DFT results

PET-OMat-S (machine-learned potential) predicts that PtAs2O6 in P-31m has an average volume per atom of 11 Å3/atom. r²SCAN gives YTOS in I4/mmm (at 4 GPa) an average volume per atom of 14 Å3/atom. SevenNet-0 (machine-learned potential) gives Mg3Al2N4 in C2/c (+1% biaxial strain in the (100) plane) an average volume per atom of 11 Å3/atom. DFT-LDA gives ZnCdPbO3 in P4mm (at 1.5 GPa) an average volume per atom of 14 Å3/atom.